Ba2AgIn3Ga4 [P-4m2] by r2SCAN meta-GGA => number of 5p electrons per indium atom in filled states 2.3, occupied In 5p band centre relative to E_F -3.09 eV, number of 4s electrons per gallium atom in filled states 1.2, occupied Ga 4s band centre relative to E_F -6.15 eV, number of 4p electrons per gallium atom in filled states 2.4, occupied Ga 4p band centre relative to E_F -2.62 eV